* tetragonal BiNi₁₂Sn₃ in P4/mmm: PBEsol+DMFT largest lasting moment of a d shell in the paramagnet 0.077 μB, largest instantaneous moment of a d shell 0.989 μB
* cubic Cr₂TaW in Fm3̄m, (110) surface, thickness t = 8.6 Å: PBEsol+DMFT largest lasting moment of a d shell in the paramagnet 0.561 μB, largest instantaneous moment of a d shell 2.109 μB, mass enhancement of the quasiparticles 1.319
* C15 TaV₂: PBEsol+DMFT largest lasting moment of a d shell in the paramagnet 0.237 μB, largest instantaneous moment of a d shell 1.869 μB
* trigonal S₇TeVW₃ in P3m1, v_{W}⁰ (site 3 of 3), 36-atom supercell: PBEsol+DMFT largest lasting moment of a d shell in the paramagnet 0.687 μB, largest instantaneous moment of a d shell 1.927 μB